Si dangling bond (backed by three O) with added OH near the interface of SiO2 on Si(110), distance from interface 2 into the amorphous SiO2: 4.3 Å / hybrid DFT (HSE06) (remark: one site in one model) / net spin magnetic moment in charge state 0: 0.00 μB
bare Mo(110), reaction [C5H14NSi]* + InMe3 → Me* + [C5H14NSi]InMe2* (InMe3 = trimethylindium) at a full inhibitor layer of (dimethylamino)trimethylsilane (bound by SiMe3(NMe2) → SiC5H14N* + ½ H2; 2.0 per nm²), 1.54 nm² cell / r²SCAN+rVV10 (remark: not checked against measurements; from a constrained structure, not a true saddle) / transition-state energy referenced to the reactants at infinite separation: 0.25 eV / energy barrier with respect to the adsorbed state: 0.76 eV
isolated system of one neutral tantalum atom and one neutral bismuth atom, CM-frame energies, classical scattering off the repulsive wall of the lowest electronic state found / scalar-relativistic Hartree-Fock (remark: not checked against measurements) / MTCS at 100 eV: 6.22 Å² / MTCS at 300 eV: 3.99 Å² / MTCS at 1000 eV: 2.31 Å² / MTCS at 3000 eV: 1.34 Å²
bare Ru(0001), C atom (bonded to H, O and C, and to 2 Ru of the surface) of intact adsorbed MeCHO, coverage 0.99 per nm² / RPBE ΔSCF on r²SCAN+rVV10 geometries (remark: at best metastable, as a reacted form is lower) / C 1s binding energy (referenced to the Fermi level, calibrated to one measured line): 285.61 eV
Σ5 (310)[001] symmetric tilt grain boundary in rutile TiO2 / DFT (PBEsol) (remark: from thin grains and few k-points, so it can be tenths of an eV off; may depend on the cell's size) / highest occupied level relative to the bulk valence band maximum: -0.11 eV / lowest unoccupied level relative to the bulk CBM: 0.06 eV
gaseous SiCl3(NSi2H6), name: trichloro(disilylamino)silane / binary-encounter-Bethe (BEB) theory on Hartree-Fock orbitals with an ωB97M-V threshold (remark: not checked against measurements) / total electron-impact ionization cross section at 12 eV: 0.225 Å² / total electron-impact ionization cross section at 15 eV: 1.86 Å² / total electron-impact ionization cross section at 20 eV: 6.83 Å² / total electron-impact ionization cross section at 30 eV: 14.0 Å² / total electron-impact ionization cross section at 50 eV: 19.5 Å² / total electron-impact ionization cross section at 70 eV: 20.5 Å²
H2S on clean β-Ga2O3(010), molecular adsorbate, areal density 0.73 nm⁻² / rev-vdW-DF2//r²SCAN+rVV10 (remark: not checked against measurements; the surface is metastable, as it has a lower form; at best metastable, as a reacted form is lower in r2SCAN+rVV10) / adsorption energy (negative if bound): -0.95 eV
fragmentation of MgBr into magnesium and bromine atoms in the vapor phase / PBE0-D3(BJ)//ωB97X-D3(BJ) (remark: not checked against measurements) / BDE(0 K): 2.73 eV
amorphous Al2O3 surface bearing 7.2 OH groups per nm², reaction O-H* + WCl5 → O-WCl4* + HCl at a full inhibitor layer of aniline (bound by aniline + OH* → C6H6N* + H2O; 4.5 per nm²), A = 1.11 nm², P = 10 Pa / transition-state theory on optB88-vdW//r²SCAN+rVV10 (remark: not checked against measurements; from a constrained structure, not a true saddle; one patch of a glass that a learned potential made; the slab has a lower form; with estimated vibrations) / log10 of the first-order rate constant for reaction of the adsorbed species, in s⁻¹, at 400 °C: -10.3
the gas-phase reaction GaMe2(NH2) → GaMe2 + NH2 / a collision-limit estimate on r²SCAN-D4//PBE0-D3(BJ) (remark: not checked against measurements) / log10 of the upper-bound first-order rate constant (s⁻¹) in the high-pressure limit at 200 °C: -22.7 / log10 of the upper-bound first-order rate constant (s⁻¹) in the high-pressure limit at 300 °C: -15.6 / log10 of the upper-bound first-order rate constant (s⁻¹) in the high-pressure limit at 400 °C: -10.7
5-layer stack of WS2 in AbA BcB CaC AbA BaB stacking, stacking sequence read from the bottom up, capital letters denote anions / HSE06 on r²SCAN+rVV10 geometries (remark: not checked against measurements) / atom-averaged electrostatic potential of layer 2 minus that of layer 1 (counting from the bottom): -41.9 mV / atom-averaged electrostatic potential of layer 3 minus that of layer 2 (counting from the bottom): -49.5 mV / atom-averaged electrostatic potential of layer 4 minus that of layer 3 (counting from the bottom): -50.1 mV / atom-averaged electrostatic potential of layer 5 minus that of layer 4 (counting from the bottom): -6.8 mV
Lu4Rh7Ge6 (Im-3m), r2SCAN structure / PBEsol + Boltzmann transport with a constant mean free path (remark: the same calculation in r2SCAN missed its lab check; the mean Hall coefficient's sign depends on the scattering that is assumed) / ordinary low-field Hall coefficient R_H at 295 K (negative for electrons): 5.12 ×10⁻¹⁰ m³/C
a free-standing (111) film of 5 cation layers cut from monoclinic (P21/c) ZrO2, with 4 H2O taken up on each face per 49 Å² cell / r²SCAN on r²SCAN+rVV10 geometries (remark: not checked against measurements) / relative energy ΔE taking the bulk m-phase (P21/c) and isolated H2O at 0 K as zero: -59.6 meV per cation
amorphous mixed oxide of indium, gallium and zinc in the atomic proportions 1:3:6, O atom (bonded to 2 Ga and 2 Zn; to 2 Ga and 1 Zn without the defect; 2.56 Å from the defect) at an O vacancy (charge +2; the missing O was bonded to 2 Ga and 1 Zn; nearest metals Ga at 1.8 Å, Zn at 2.0 Å, Ga at 2.7 Å, Zn at 3.0 Å and Zn at 3.5 Å) / LAK on r²SCAN geometries (remark: such values missed their lab check; a learned potential made the glass; includes a lasting rearrangement of the glass) / electric quadrupole coupling constant C_Q of the O-17 nucleus: -3.15 MHz
methylated a-SiO2 (SiOCH model) with 2.8 Si-CH3 and 1.4 OH per nm², reaction O-H* + Hf(NO3)4 → O-Hf(NO3)3* + HNO3, slab cell with a surface area of 1.45 nm² / optB88-vdW//r²SCAN+rVV10 (remark: not checked against measurements; one patch of a glass that a learned potential made; other bonds change too; the product isn't quite the equation's; the slab may have a lower form) / ΔE, separated reactants → separated products: -0.37 eV
gas-phase fragmentation [TeO2F]⁺ (rearranged structure) → F⁺ + TeO2 / ωB97M-V//ωB97X-D3(BJ) (remark: not checked against measurements; unsure, as CCSD(T) disagrees) / 0 K dissociation energy: 10.10 eV
Pca2_1 ZrO2:Sc with 6.25% Sc on the cation sublattice and 1.56% compensating plus 1.56% uncompensated V_O on the O sublattice, σ = 0, Zr30Sc2O62 SQS (one configuration), monodomain, direction 1 = longest axis, direction 3 = +P defined from the fluorite structure / r²SCAN+rVV10 / clamped-ion piezoelectric coefficient e33: 0.61 C/m² / internal-strain term of e33: -2.22 C/m² / clamped-ion elastic stiffness C33: 414 GPa
hexagonal lanthanum oxide, oxygen–lanthanum divacancy (v_O–v_La), charge -2, spin 1/2, on the O site with 4 La at a mean 2.39 Å, about Cs symmetry, nucleus: La with 7 O at 2.36 to 2.75 Å, 5.51 Å from the atom with the most spin / r²SCAN on HSE06 geometries (remark: the isotropic part lacks core polarization) / ¹³⁹La isotropic hyperfine coupling constant: 11.1 MHz / ¹³⁹La dipolar hyperfine term A_dip (A∥ = A_iso + 2A_dip): 0.28 MHz
gas-phase reaction Zr(NMe2)3(OEt) → ZrH(NMe2)3 + MeCHO / r²SCAN-D4//PBE0-D3(BJ) (remark: not checked against measurements) / reaction enthalpy ΔH_r at T = 298 K: 230.8 kJ mol⁻¹
an O vacancy with added 2 H near the interface of amorphous Al2O3 on amorphous InGaZnO4, 5.1 Å into the amorphous Al2O3 from interface 2 / HISS (remark: one site in one model; includes a wider rearrangement of the stack; a lower structure may be missing; not checked against measurements) / total energy gain from adding 2 free H atoms, charge state +2 throughout: 4.91 eV / E_bind(2 H) referenced to free atoms, positive for binding, at E_F = E_C of a-InGaZnO4: 4.91 eV
gaseous Rh(Me-amd)(C2H4)2⁺, doublet, cation of: (N,N'-dimethylacetamidinato)bis(ethylene)rhodium / ωB97X-D3(BJ) / distance from the Rh centre to the nearest ligand N atom: 1.996 Å / center-to-ligand d_max(Rh–N): 2.003 Å / distance from the Rh centre to the nearest ligand C atom: 2.218 Å / center-to-ligand d_max(Rh–C): 2.227 Å / C2H4-Rh-C2H4 angle: 95 degrees / smallest C2H4-Rh-N angle: 100 degrees
4H-silicon carbide, fluorine–fluorine defect pair (F_i–F_i), 4H polytype, charge 0, atom: Si with 2 F at 1.67 to 1.86 Å and 3 C at 1.86 to 1.91 Å, 1.7 Å from the defect / DFT (r2SCAN) / net Bader charge on Si in the ground state: 2.85 e / change in Si Bader charge relative to the perfect crystal: 0.12 e
amorphous mixed oxide of indium, gallium and zinc in the atomic proportions 4:1:1, O atom (bonded to 3 In and 1 Ga; 3.65 Å from the defect) at an O vacancy holding one H (charge -1; as H on metal; the missing O was bonded to 4 In; nearest metals Ga at 1.7 Å, In at 1.7 Å, In at 1.8 Å, In at 3.2 Å and Zn at 3.6 Å) / DFT (r2SCAN) (remark: such values missed their lab check; a learned potential made the glass; it may ionize in a larger cell; metals trap two of the electrons, and in HSE06 such forms are almost never as stable as charge +1) / electric quadrupole coupling constant C_Q of the O-17 nucleus: 2.51 MHz / η (EFG): 0.84
amorphous mixed oxide of indium, gallium and zinc in the atomic proportions 1:1:2, O vacancy (charge +1; the missing O was bonded to 2 In and 2 Zn; nearest metals Zn at 1.7 Å, In at 2.3 Å, In at 2.8 Å, Zn at 3.1 Å and Ga at 3.1 Å) / HSE06 on r²SCAN geometries (remark: not checked against measurements; a learned potential made the glass; it may ionize in a larger cell; this form is never the stable one in HSE06) / root-mean-square width of the entire electron spin resonance spectrum arising from indium, gallium and hydrogen hyperfine interactions: 302.1 mT / overall ESR hyperfine broadening from In, Ga and H nuclei (standard deviation σ, single dominant nucleus excluded): 20.0 mT / participation ratio (PR) of the spin density as a fraction of a roughly 160-atom cell: 0.056
amorphous Al2O3 on amorphous SiO2, Al atom (bonded to 4 O at 1.72 to 1.88 Å; 3.9 Å from the defect's centre; 4.7 Å into the amorphous Al2O3 from the interface) at interstitial H (charge +1; 5.1 Å into the amorphous Al2O3 from the interface) in a stack / HSE06 ΔSCF (remark: atoms' shifts narrowly missed their lab check; one small model of the interface; includes a wider rearrangement of the stack; the frozen core made Al's shifts 12% off in test molecules) / E_B − ⟨E_B⟩ for Al 2p (average taken inside the amorphous Al2O3 without the defect): 0.67 eV
F on O's site in amorphous In-Ga-Zn oxide (In:Ga:Zn = 2:2:1), at an O site originally bonded to Ga at 1.86 Å, In at 2.09 Å, In at 2.23 Å, Fermi level at the conduction band minimum, against ½F2 and ½O2 / DD-PBE0 (remark: a learned potential made the glass; not checked against measurements; one site in one model) / ΔE_f (charge +1): -0.67 eV / ΔE_f (charge -1): -0.05 eV
GaN (gallium nitride), gallium interstitial (Ga_i), charge +2, spin 1/2, about C3v symmetry, nucleus: N with 4 Ga at 1.94 to 1.95 Å, 4.91 Å from the atom with the most spin, mean of 3 alike / hybrid DFT (HSE06) / site-projected net spin of p character (PAW sphere): 0.005 electrons
the gas-phase dissociative ionization e⁻ + BH2(SMe) → BH(SMe) + H⁺ + 2 e⁻ / PBE0-D3(BJ)//ωB97X-D3(BJ) (remark: not checked against measurements) / thermochemical onset at 0 K: 17.87 eV
amorphous InGaZnO4 containing an O_i defect, at a site where it rests at charge 0 as a peroxide ion, with O bonded to Zn at 2.05 Å, Ga at 2.07 Å, and O bonded to Ga at 1.95 Å, Zn at 2.10 Å, In at 2.28 Å / hybrid DFT (HSE06) (remark: a learned potential made the glass; not checked against measurements, and a related check on crystals missed; a single hole may be bound too weakly; one site in one model) / trap depth E_c − E_t (−1/0): 1.10 eV / trap depth E_c − E_t (−2/−1): 1.19 eV / trap level E_t − E_v (−1/0): 1.26 eV / trap level E_t − E_v (−2/−1): 1.17 eV
GaAs (gallium arsenide), phosphorus-for-gallium substitution (P_Ga), charge +1, Td symmetry, local vibrational mode: the only one, 3-fold degenerate / PBEsol at r²SCAN's lattice (remark: the cell may be too small; may lie within the host's longitudinal optical band) / harmonic frequency calculated in the 64-atom host supercell with one k-point: 313 1/cm
the aqueous reaction HF + H14Si9 (SMILES [SiH2]1[SiH]2[SiH2][SiH]3[SiH2][SiH]1[SiH2][SiH]3[SiH2]2) → H15FSi9 (SMILES F[SiH]1[SiH2][SiH]2[SiH2][SiH]([SiH3])[SiH2][SiH]1[SiH2]2), undissociated molecules at 1 mol/L in pure water, no explicit solvent / PBE0-D3(BJ)/SMD//B3LYP-D4 (remark: checked against only a few measurements; the continuum hydrates HF too weakly) / ΔG at 25 °C: -48.1 kJ mol⁻¹
rutile TiO2 with 1 W for Ti and 2 N for O in 8 formula units, lowest arrangement found, stress-free, space group Cm, the ideal rutile cell's axes a ≤ b, single domain at 0 K and fixed strain / DFT (PBEsol) (remark: the same calculation in r2SCAN+rVV10 missed its lab check; the cell is polar, so this may be a frozen ferroelectric's response; undoped rutile TiO2 comes out much too soft) / mean static relative permittivity: 215 / zero-frequency relative permittivity along a: 210 / static ε_r along b: 210 / static k value in the c direction: 226